Compound & System & Method & Remark & Core-level shift (CLS) of Si 2p from its mean binding energy at interior sites of the silicon layer [eV] \\
\hline
SiO$_2$/Si(001) interface at a compressive biaxial strain of 1.5% & Si atom (bonded to 4 O at 1.60 to 1.62 Å; 1.1 Å into the amorphous SiO2 from the interface) in a stack & HSE06 ΔSCF & atoms' shifts narrowly missed their lab check; one small model of the interface; the frozen core made Si's shifts 12% too large in test molecules; includes this model's interface dipole & 3.56 \\